Computed values

α-aluminum oxide, Zn_Al-Zn_Al complex, charge -1, spin 1/2, about C1 symmetry, nucleus: Zn with 6 O at 1.93 to 2.16 Å, part of the defect, 1.96 Å from the atom with the most spin; DFT-HSE06 (remark: HSE06, which gave the structure, may spread the hole too far; the isotropic part lacks core polarization); principal component of A(⁶⁷Zn) with the smallest absolute value -14.6 MHz; principal component of A(⁶⁷Zn) with the second-largest absolute value -34.6 MHz; zinc-67 hyperfine interaction along the principal axis of strongest coupling -36.0 MHz
a free-standing (-111) film of 6 cation layers cut from monoclinic (P21/c) ZrO2, with 2 H2O taken up on each face, doped with 1 Ti for Zr per 44 Å² cell, dopants in the second cation layer; r²SCAN+rVV10 (remark: not checked against measurements; sensitive to the arrangement of H); ΔE_vac(doped) − ΔE_vac(undoped) with ΔE_vac taken as dopant-side face minus far face 0.19 eV
a-InGaO (In:Ga = 1:1), O atom (neighbours Ga at 1.92 Å (which has 5 O), In at 2.11 Å (5 O), In at 2.23 Å (6 O), In at 2.40 Å (4 O); 2.73 Å from the defect) at an O vacancy (charge 0; the missing O was bonded to 2 In and 1 Ga; nearest metals Ga at 1.6 Å, In at 2.0 Å, In at 2.3 Å, In at 3.6 Å and In at 3.7 Å); r²SCAN with half a core hole (remark: such values missed their lab check; a learned potential made the glass); ΔE_onset (O K-edge XAS, relative to the same atom without the defect) -0.75 eV; O K-edge NEXAFS centroid shift referenced to the same atom without the defect -0.16 eV
hydroxylated (-111) face of monoclinic-phase HfO2 bearing 2.3 terminal and 2.3 bridging OH groups per square nanometer, surface O atom (bonded to 2 Hf, and to C of the adsorbate; 0.9 Å below the adsorbate-free surface's top heavy atom) beside intact adsorbed CH2, coverage 0.76 per nm²; r²SCAN on r²SCAN+rVV10 geometries (remark: at best metastable, as a reacted form is lower; a bond of the surface opens); Bader atomic charge q(O) in the electronic ground state -1.24 e; Bader charge on core-ionised O, counting the hole's positive charge -0.75 e
a shorted capacitor of polar (Pca21) ZrO2 (001) between Cr(110) electrodes, 8 cation planes thick, bcc Cr strained to fit the film, abrupt single-domain model, polarization counted from cubic fluorite, planes counted from the interface that the polarization points away from; r²SCAN+rVV10 (remark: not checked against measurements); average atoms-in-molecules (AIM) charge per cation in cation layer 1 2.41 e; average atoms-in-molecules (AIM) charge per cation in cation layer 2 2.68 e; average atoms-in-molecules (AIM) charge per cation in cation layer 3 2.68 e; average atoms-in-molecules (AIM) charge per cation in cation layer 4 2.68 e; average atoms-in-molecules (AIM) charge per cation in cation layer 5 2.68 e; average atoms-in-molecules (AIM) charge per cation in cation layer 6 2.68 e
amorphous In-Ga-Zn oxide (In:Ga:Zn = 2:1:3), In atom (bonded to 5 O at 2.05 to 2.20 Å), defect-free, quenched sample 5; DFT-r2SCAN (remark: such values missed their lab check, which had only other elements; a learned potential made the glass); ¹¹⁵In nuclear quadrupole coupling constant (C_Q) 160 MHz; ηQ 0.65
amorphous 3:2:1 indium-gallium-zinc oxide, O atom (bonded to 3 In at 2.05 to 2.11 Å), defect-free, quenched sample 4; HSE06 on r²SCAN geometries (remark: such values missed their lab check; a learned potential made the glass); ¹⁷O C_Q 2.25 MHz
CuCl(110), ligand transfer Cl* + Hhfac → hfac* + HCl, which hands hfac to a top Cu atom (originally bonded to 3 Cl), 1.60 nm² cell; rev-vdW-DF2//r²SCAN+rVV10 (remark: not checked against measurements; the whole slab distorted, so it may not be the real surface); initial-state adsorption energy E_ads (negative values indicate binding) -0.52 eV; energy of the separated products relative to the separated reactants, in the most stable surface configuration found 0.60 eV